{"formula": "Ba6S5Te", "sg": "C2/m", "case": "P substituting for Te, 1 in 4", "xc": "HSE", "remark": "doubtful", "largest spin moment on one atom [μB]": 0.717}